Formula	System	Theory	Directional harmonic mean hole mass ⟨1/mh*⟩⁻¹ [m_e]
ZrSn3S8	2D sheet, biaxial in-plane strain ε = -1.2%	rSCAN	0.379